* gas-phase dissociative electron attachment e⁻ + SiH(NMe2)3 → Si(NMe2)3⁻ + H: PBE0-D3(BJ)//ωB97X-D3(BJ) (remark: not checked against measurements) 0 K thermochemical threshold energy 2.89 eV